Calculated properties

Q: What does PW6B95-D3(BJ)//ωB97X-D3(BJ) give for the RuH2Cl2···BH2Cl product complex formed by gas-phase ligand exchange between RuHCl3 and BH3 (singlet state) (remark: not checked against measurements; a ground state's spin is unsure)?
A: The relative enthalpy ΔH at 298 K (isolated reactants taken as zero) is -135.9 kJ/mol.

Q: What does PBEsol ΔSCF on r²SCAN geometries give for C incorporated on the O sublattice adjacent to Nb incorporated on the Hf sublattice in monoclinic hafnium(IV) oxide (No. 14) (charge -1, on the O site with 4 Hf at 2.14 to 2.25 Å, atom: C with 1 Nb at 1.92 Å and 3 Hf at 2.20 to 2.25 Å, part of the defect) (remark: such values missed their lab check)?
A: The C 1s binding energy minus that of interstitial carbon in charge state +4 is -10.70 eV.

Q: What does r²SCAN+rVV10 on rescaled r²SCAN geometries give for S trapped at a vacancy of Sc in ScAl (Pm-3m) (S next to 7 Sc and 3 Al, one Al atom moved from its own site to a site of Sc) (remark: not checked against measurements)?
A: The interstitial S–vacancy binding energy without zero-point correction (positive = attractive) is 0.58 eV and the trapping energy of interstitial sulfur at the vacancy (positive if trapping is favourable, including r2SCAN zero-point energy) is 0.61 eV.

Task: estimate the r²SCAN with HSE06 band edges result for C incorporated on the In sublattice in ordered In0.5Al0.5P (No. 115) (under the most favourable growth conditions for the dopant, Δμ_C = 0 eV and Δμ_In = -0.76 eV relative to the elemental phases) (remark: not checked against measurements).
Answer: E_f(q = +1, EF = E_VBM) 2.92 eV, E_f(q = 0, EF = E_VBM) 4.18 eV, E_f(q = -1, EF = E_VBM) 5.74 eV, E_f(q = -2, EF = E_VBM) 8.14 eV and formation energy (EF = Eg/2) 4.05 eV

Q: What does r2SCAN give for hydrogen interstitial defect in a-In-Sn-O, In/Sn = 5/1 (155-atom model no. 2, EF = E_CBM, chemical potential from ½H2) (remark: a learned potential made the glass; not checked against measurements)?
A: The formation energy at the most stable site in charge state -1 (hydride only at charge -1) is 1.13 eV.

Q: What does r²SCAN with semicore states give for an O atom (bonded to 2 In and 2 Ga at 1.85 to 2.34 Å) in amorphous oxide of In and Ga in the atomic ratio 2:1 (pristine, quenched model 6) (remark: such values missed their lab check; a learned potential made the glass)?
A: The C_Q(¹⁷O) is 3.50 MHz.

Task: estimate the HSE06 result for an O vacancy holding one H in amorphous In-Al oxide (In:Al = 2:1) (mean over sites) (remark: a learned potential made the glass; not checked against measurements; leaves out levels buried in the valence band, so may be too shallow; some of its traps are shallow in r2SCAN, and may ionise in a larger cell).
Answer: filled Kohn-Sham defect level relative to the conduction band minimum, charge -1 -0.96 eV

Task: estimate the r2SCAN result for Cu migration by the vacancy mechanism in Ni3Si (Pm-3m) (on Ni's site, paired with a vacancy of Ni).
Answer: q_Bader(Cu) at the transition state 0.00 e, m_Cu at the TS 0 Bohr magnetons, relaxation volume ΔV_rel at the transition state -0.1 Å³, nearest copper-nickel distance at the transition state 2.41 Å and nearest copper-silicon distance at the transition state 2.51 Å

Task: estimate the r²SCAN on r²SCAN+rVV10 geometries result for a Si atom (bonded to O and 3 C) of intact adsorbed SiMe3(OH) on (2×2)-O/Ru(0001) (0.25 ML, hcp hollow) (θ = 0.99 nm⁻²).
Answer: initial-state Bader charge of Si (no core hole) 2.88 e

Task: estimate the r2SCAN result for GaSb (gallium(III) antimonide) (No. 216) (under (110)[001] shear, all other stress components relaxed).
Answer: ΔV/V0 at shear strain γ = 21% 1.1 %, ΔV/V0 at shear strain γ = 24.5% 1.6 %, ΔV/V0 at shear strain γ = 28% 2.1 %, ΔV/V0 at shear strain γ = 29.5% 2.3 % and ΔV/V0 at shear strain γ = 31.5% 2.5 %

Q: What does optB88-vdW on rev-vdW-DF2 geometries give for an ordered monolayer of the carboxylic acid C12H24O3 (R-COOH → RCOO* + ½ H2, R = 11-hydroxyundecyl) on pristine Ir(111) (molecules packed at 4.49 per nm², 2 to a cell) (remark: not checked against measurements; noisy by about 0.05 eV)?
A: The Φ_bare is 5.77 eV.

Q: What does PBEsol at r²SCAN's lattice give for B incorporated on the Si sublattice adjacent to Ti incorporated on the Hf sublattice in HfSiO4 (hafnium(IV) silicate) (No. 141) (q = -1, C2v)?
A: The mean separation of the defect's boron atom from 4 neighbouring oxygen atoms is 1.504 Å.

Q: What does HSE06 give for interstitial Mo in wurtzite GaN (P63mc) (charge +2, spin 1, about Cs symmetry, nucleus: Ga with 4 N at 1.94 to 1.96 Å, 3.68 Å from the atom with the most spin, mean of 2 alike)?
A: The nuclear quadrupole coupling constant (NQCC) of gallium-69 is 6.65 MHz, the η is 0.76, the net unpaired spin inside the atomic Voronoi polyhedron is 0.007 electrons, the s-projected spin magnetization within the atom's PAW sphere is 0.003 electrons, the atomic p spin population ρp (PAW sphere) is 0.005 electrons and the d-projected spin magnetization within the atom's PAW sphere is 0.001 electrons.

Task: estimate the r²SCAN+rVV10 result for wurtzite GaN with Lu on 33.3% of the cation sites ((0001) film at +2% biaxial strain, one quasi-random Ga32Lu16N48 cell).
Answer: volume per cation site 26.14 Å³, c/a 1.503, mean dimensionless internal parameter, u 0.3976 and average in-plane stress (positive = tensile, negative = compressive) 5.0 GPa

Q: What does rev-vdW-DF2 give for ε-TaN(10-11), N-terminated, with one N at 2.4 Å depth replaced by Ga?
A: The height of Ga relative to the top atomic plane of the clean surface is -2.10 Å, the off-centre displacement of the gallium atom is 0.36 Å, the shortest Ga–N distance is 2.32 Å, the shortest Ga–Ta distance is 2.34 Å, the Bader effective charge of Ga is -0.49 e and the maximal displacement magnitude among host atoms is 0.56 Å.

Q: What does HSE06 on r²SCAN geometries give for an In atom (bonded to 5 O and 1 H; to 5 O without the defect; 1.98 Å from the defect) at an O vacancy holding one H (charge -1; as H on metal; the missing O was bonded to 1 Ga and 2 Zn; nearest metals Zn at 1.6 Å, Ga at 1.6 Å, Zn at 2.6 Å, Zn at 2.7 Å and Zn at 3.4 Å) in amorphous 2:1:1 indium-gallium-zinc oxide (remark: such values missed their lab check, which had only other elements; a learned potential made the glass; it may ionize in a larger cell; metals trap two of the electrons, and in HSE06 such forms are almost never as stable as charge +1)?
A: The ¹¹⁵In C_Q is 205 MHz.

Task: estimate the HSE06 result for a regular Si-Si bond with added H and OH near the interface of SiO2 on Si(001) (model 3) (depth in Si = 1.6 Å, relative to interface 1) (remark: one site in one model; a lower structure may be missing; its depth differs with its charge; this method missed its lab check).
Answer: thermodynamic transition level ε(+2/0) relative to the Si valence band maximum 0.03 eV

Task: estimate the r²SCAN+rVV10 result for one Br atom on free-standing bicrystalline graphene with a 21.8° misorientation (pentagon-heptagon tilt boundary) (atom at the site where it lands) (remark: within the noise).
Answer: guest harmonic frequency ω (highest mode, sheet held rigid) 65 cm^-1, 2nd highest harmonic vibrational frequency of the guest (sheet fixed) 27 cm^-1 and 3rd-highest guest vibrational wavenumber in the frozen-sheet harmonic approximation, imaginary as negative -14 cm^-1

Task: estimate the RPBE//rev-vdW-DF2 result for the reaction AlI2* → AlI* + I* on Al-terminated D023-ZrAl3(110) (remark: this method puts whole depositions too far uphill).
Answer: reaction energy relative to isolated adsorbed species, without coadsorbate interactions -0.03 eV

Q: What does HISS give for H_i near the Al2O3/In0.5Ga0.5As(110) interface (0.1 Å into the amorphous Al2O3 from interface 2, the lower (110) face of In0.5Ga0.5As against Al2O3, bonded to 1 As at charge +1, bonded to 1 As at charge -1, Fermi level at the VBM of In0.5Ga0.5As, against H2 molecules) (remark: one site in one model; not converged with the cell's size; not checked against measurements)?
A: The defect formation energy in charge state -1 is 0.40 eV.

Q: What does r2SCAN give for a Ge dangling bond backed by two Si and one Ge near the interface of SiO2 on relaxed Si0.5Ge0.5(001) (0.5 Å into the Si0.5Ge0.5 from interface 2, total charge +1, reaction: Ge-H + H in a bond of the channel → bare Ge + H2) (remark: one path at one site in one model; the same calculation in HSE06 missed its lab check)?
A: The transition state energy (ETS) with respect to the isolated neutral DB, gaseous H2 and a hole at the Si0.5Ge0.5 valence band edge is 1.33 eV and the final-state energy relative to the isolated neutral dangling bond, gas-phase H2 and a hole at the Si0.5Ge0.5 VBM is 0.46 eV.

Q: What does ωB97M-V/SMD//B3LYP-D4 give for the breaking of the silicon-silicon bond in Si(SiH3)F2-SiH3 (a molecular model of silicon) by the F⁻ ion in water (no extra explicit waters, [etchant] = 1 mol/L, by an associative mechanism) (remark: this method missed its lab check; rough, as its top isn't a saddle; with so few waters the barrier may be far off)?
A: The overall free-energy barrier ΔG‡ (25 °C, largest climb from the reactants or any earlier minimum) is 65.9 kJ/mol and the log10 of the Eyring rate constant per bond (s⁻¹) at 25 °C and 1 M etchant is 1.2.

Q: What does r²SCAN+rVV10 give for one NO molecule in hydrogenated amorphous silicon-carbon alloy (a-SiC:H) with 42 at.% H (model composition Si40C44H60) (at the saddle point of the hop through one cell's limiting aperture, centered 1.84 Å from the closest atom of the undeformed glass, nearest contact N–H 1.84 Å) (remark: the glass is a bond-switching model; the search can miss sites where the gas takes an electron or reacts; for the intact gas, which may also react with the glass)?
A: The highest harmonic frequency of the guest (host atoms fixed) is 1800 cm^-1, the ω_harm of the guest (2nd highest mode, fixed host) is 390 cm^-1, the 3rd highest harmonic eigenfrequency of the guest with the glass immobilised is 290 cm^-1, the harmonic wavenumber ν̃ of the 4th highest guest mode in a rigid glass matrix is 180 cm^-1 and the harmonic wavenumber ν̃ of the 5th highest guest mode in a rigid glass matrix is 170 cm^-1.

Q: What does rev-vdW-DF2 give for gaseous Sn(C10H20NO3)(OtBu) (C10H20NO3 has SMILES CC(C)([O-])CN(CC[O-])CC(C)(C)[O-]) (from the crystal with space group P21/c, 8 formula units per primitive cell)?
A: The μ is 5.96 D, the ⟨Sn–O⟩ is 2.013 Å and the ⟨Sn–N⟩ is 2.401 Å.

Q: What does binary-encounter-Bethe (BEB) theory on G0W0 levels//ωB97X-D3(BJ) give for gaseous GaMe2(OMe) (name: methoxodimethylgallium) (remark: not checked against measurements)?
A: The Maxwell-averaged electron ionisation rate coefficient ⟨σv⟩ at Te = 2 eV is 3e-16 m³/s, the Maxwell-averaged electron ionisation rate coefficient ⟨σv⟩ at Te = 3 eV is 2.6e-15 m³/s, the Maxwell-averaged electron ionisation rate coefficient ⟨σv⟩ at Te = 5 eV is 1.8e-14 m³/s and the Maxwell-averaged electron ionisation rate coefficient ⟨σv⟩ at Te = 10 eV is 9.6e-14 m³/s.

Q: What does r²SCAN ΔSCF on r²SCAN+rVV10 geometries give for a C atom (in C2H6N; bonded to 3 H and N; one of 2 alike) of the adsorbed product of the step Ti(NMe2)4 → Ti(NMe2)3* + NMe2* on clean (110) surface of InP (θ = 0.68 nm⁻²) (remark: its lab check passed, but had no case like this; the product may have lower forms)?
A: The C 1s core ionization energy (relative to the vacuum level of the surface with no adsorbate, calibrated using one experimental peak) is 289.70 eV.

Task: estimate the PBEsol on r²SCAN geometries result for Ga in an interstitial position in V2N (divanadium nitride) (No. 162) (remark: not checked against measurements).
Answer: heat of solution of Ga from bulk gallium 5.04 eV

Q: What does RPBE//rev-vdW-DF2 give for the dissociation of adsorbed CH3C(O)2CHC(CH)O into adsorbed CH3C(O)2CHC(C)O and H on Rh(100)?
A: The transition-state energy relative to the adsorbed reactant is 0.71 eV.

Task: estimate the r²SCAN+rVV10 result for a neutral B atom on In's site in (2×4) mixed-dimer phase of the bare InP(001) surface (lateral cell area of 2.77 nm²) (remark: this method missed its lab check; includes a rearrangement of the surface).
Answer: segregation energy from the sixth atomic layer to the second atomic layer (a fourfold site next to one cation) (negative if favourable) -0.28 eV

Q: What does RPBE on r²SCAN geometries give for W diffusing by the vacancy mechanism in OsAl (No. 221) (Al-site substitutional–vacancy pair, vacancy also on the Al site) (remark: the same calculation in r2SCAN missed its lab check)?
A: The activation energy of diffusion at a fixed vacancy concentration is 5.10 eV.

Q: What does HSE06 on r²SCAN geometries give for an O atom (bonded to 4 In; 2.78 Å from the defect) at an O vacancy holding one H (charge +1; as H on metal; the missing O was bonded to 4 In; nearest metals In at 2.2 Å, In at 2.3 Å, In at 2.3 Å, In at 2.6 Å and In at 3.9 Å) in amorphous In2O3 (remark: such values missed their lab check; a learned potential made the glass; the sign means little, as η is near 1)?
A: The C_Q(¹⁷O) is 1.97 MHz.

Q: What does r²SCAN+rVV10 give for a near-interface V_S–N defect in an a-Al2O3/ML MoS2 stack (located in the single layer of MoS2, 1.5 Å off interface #1) (remark: one site in one model; the same calculation in HSE06 missed its lab check)?
A: The ε(+1/0) − E_VBM (monolayer MoS2) is 0.12 eV and the ε(0/-1) − E_VBM (monolayer MoS2) is 0.65 eV.